SrHf4N6 (Cmcm, No. 63); r2SCAN; Hf 5d PDOS per atom integrated over occupied states 2.0; barycentre of the filled part of the Hf 5d band referenced to the valence band edge Ev -3.13 eV; N 2p PDOS per atom integrated over occupied states 4.2; barycentre of the filled part of the N 2p band referenced to the valence band edge Ev -2.50 eV